Within r2SCAN on HSE06 geometries, Lu on Hf's site next to Ti on Hf's site in monoclinic HfO2 [P21/c] (charge 0, spin 1/2, about C1 symmetry, nucleus: O with 3 Hf at 2.04 to 2.18 Å, 2.74 Å from the atom with the most spin) is found to have a quadrupole coupling eQVzz/h of ¹⁷O of -1.49 MHz and a net spin on the atom (in its Voronoi cell) of 0.057 electrons. A nearest-neighbor F_O–F_O pair in α-alumina (charge +1, spin 1/2, about C2 symmetry, nucleus: O with 4 Al at 1.86 to 1.99 Å, 1.99 Å from the atom with the most spin) was studied in r2SCAN on HSE06 geometries (remark: this charge is never the stable one), where its quadrupole coupling eQVzz/h of ¹⁷O equals 2.05 MHz and its net spin on the atom (in its Voronoi cell) equals 0.099 electrons. Nb_Zr in monoclinic zirconia [P21/c] (charge -1, spin 1, about C1 symmetry, nucleus: O with 3 Zr at 2.14 to 2.22 Å and 1 Nb at 2.27 Å, 2.27 Å from the atom with the most spin) was studied in r2SCAN on HSE06 geometries, where its quadrupole coupling eQVzz/h of ¹⁷O equals -1.20 MHz and its net spin on the atom (in its Voronoi cell) equals 0.044 electrons. Cu_Y in cubic yttrium oxide (charge +1, spin 1/2, on the Y site with 6 O at a mean 2.28 Å, about C1 symmetry, nucleus: O with 4 Y at 2.28 to 2.37 Å, 2.7 Å from the atom with the most spin) was studied in r2SCAN on HSE06 geometries, where its quadrupole coupling eQVzz/h of ¹⁷O equals -2.34 MHz and its net spin on the atom (in its Voronoi cell) equals 0.143 electrons.